Calculated properties

HSE06 gives Al1 C3 Sc3 in Pnma a calculated band gap of 0.64 eV.
r2SCAN predicts that C15 HfCo2 has a largest atomic moment of 1.34 μB, a magnetisation of 0.58 T, a size of the spin polarisation at Fermi level of 8 % and a lead of parallel spins over the best other order of 70 meV per magnetic atom.
r2SCAN gives the (0001) facet of Ca2 I2 Sr1 Te2 in R-3m an ionization potential of 6.23 eV.
HSE06 gives Al2 S2 Se1 in Cc a calculated band gap of 3.15 eV.